According to HSE06, Sc2TiInO (P4/mmm, no. 123) has a formation enthalpy of -1.4 eV/atom.

At the rev-vdW-DF2 level, HfTeCl2 (R3m, no. 160) shows a Debye temperature from elastic wave velocities of 206.5 K.

At the r²SCAN level, Ag2CuAl (Imm2) shows a computed VBM–CBM gap of 0.0 eV.

At the r2SCAN+SOC level, Zr5Ru3 (P4/mmm) (-0.75% uniaxial strain along [110]) shows a computed VBM–CBM gap of 0.0 eV.

According to BLYP, Zr2TiIr2In3 (Amm2, no. 38) (remark: doubtful) has a DOS near E_F (about ±0.2 eV) of 0.384 states/eV per atom.

At the MS-B86bl level, RuCoNiAl3 (P4mm, no. 99) shows a formation enthalpy of -0.7 eV/atom.

According to HSEsol, AlNb2B6 (P6/mmm) has a computed VBM–CBM gap of 0.0 eV.

According to HSE06, β-lithium antimonide (+1.2% shear strain between [110] and [001]) has an average nearest-neighbor distance ⟨d_NN⟩ of 2.804 Å, a shortest Sb–neighbor distance in the first coordination shell of 2.803 Å and a first-shell Sb bond distance (max.) of 2.838 Å.

According to r²SCAN, Sr2PbSnO6 (P21/c) has a mean separation ⟨d⟩ between strontium and its 8 closest neighbors of 2.688 Å.

According to MS2, GaAl2P2Sb (I-4m2) has a m_e* of 0.35 mₑ.

At the r2SCAN+D3(BJ) level, LiZnH3 (R-3c, no. 167) shows a static dielectric constant κ of 13.

According to PBEsol, TiTaSi3C5 (P3m1, no. 156) has a DOS near E_F (about ±0.2 eV) of 0.411 states/eV per atom, a Voigt–Reuss–Hill shear modulus of 87.93 GPa, a Young's modulus E in the Hill approximation of 230.2 GPa, a second-order elastic constant C11 of 372.6 GPa, a second-order elastic constant C12 of 120.3 GPa and a second-order elastic constant C13 of 114.0 GPa.